First-principles data

At the DFT-r2SCAN level, Rh2InTe (space group P21/c) shows an rms Fermi velocity of 4.09 10⁵ m/s, an a-axis plasma frequency of 3.26 eV, a plasma frequency ω_p along b of 2.18 eV and a c-axis plasma frequency of 1.97 eV. According to DFT-r2SCAN, tetragonal Pd₄Se (space group P4̄2₁c) has an rms Fermi velocity of 3.05 10⁵ m/s, an a-axis plasma frequency of 2.75 eV, a plasma frequency ω_p along b of 2.75 eV and a c-axis plasma frequency of 2.29 eV. At the DFT-r2SCAN level, orthorhombic MgAg₃Sn (space group Cmcm) shows an rms Fermi velocity of 10.03 10⁵ m/s, an a-axis plasma frequency of 5.67 eV, a plasma frequency ω_p along b of 6.28 eV and a c-axis plasma frequency of 6.30 eV. According to DFT-r2SCAN, monoclinic Nb₄Ru (space group C2/m) has an rms Fermi velocity of 5.63 10⁵ m/s, an a-axis plasma frequency of 6.03 eV, a plasma frequency ω_p along b of 5.33 eV and a c-axis plasma frequency of 6.29 eV. According to DFT-r2SCAN, Mg2Ni3Si (space group R-3m) has an rms Fermi velocity of 4.21 10⁵ m/s, an a-axis plasma frequency of 2.69 eV, a plasma frequency ω_p along b of 2.69 eV and a c-axis plasma frequency of 5.21 eV. At the DFT-r2SCAN level, Bi2Ta3S6 (space group P63/mcm) shows an rms Fermi velocity of 4.28 10⁵ m/s, an a-axis plasma frequency of 2.54 eV, a plasma frequency ω_p along b of 2.54 eV and a c-axis plasma frequency of 2.35 eV. According to DFT-r2SCAN, hexagonal TiAl₃C₃ (space group P6₃/mmc) has an rms Fermi velocity of 5.41 10⁵ m/s, an a-axis plasma frequency of 4.57 eV, a plasma frequency ω_p along b of 4.57 eV and a c-axis plasma frequency of 0.69 eV. According to DFT-r2SCAN, tetragonal Pd₄Sn (space group I4/m) has an rms Fermi velocity of 7.05 10⁵ m/s, an a-axis plasma frequency of 6.03 eV, a plasma frequency ω_p along b of 6.03 eV and a c-axis plasma frequency of 5.82 eV. At the DFT-r2SCAN level, tetragonal Cu₄Au₃Al (space group P4/mmm) shows an rms Fermi velocity of 10.38 10⁵ m/s, an a-axis plasma frequency of 8.03 eV, a plasma frequency ω_p along b of 8.03 eV and a c-axis plasma frequency of 7.18 eV. According to DFT-r2SCAN, tetragonal Pd₂Si (space group I4/mmm) has an rms Fermi velocity of 9.34 10⁵ m/s, an a-axis plasma frequency of 6.22 eV, a plasma frequency ω_p along b of 6.22 eV and a c-axis plasma frequency of 8.59 eV. At the DFT-r2SCAN level, MAX-phase Zr₂GaC shows an rms Fermi velocity of 5.74 10⁵ m/s, an a-axis plasma frequency of 4.62 eV, a plasma frequency ω_p along b of 4.62 eV and a c-axis plasma frequency of 1.85 eV. At the DFT-r2SCAN level, Y3Te2 (space group Pnma) shows an rms Fermi velocity of 3.26 10⁵ m/s, an a-axis plasma frequency of 1.38 eV, a plasma frequency ω_p along b of 2.54 eV and a c-axis plasma frequency of 1.53 eV.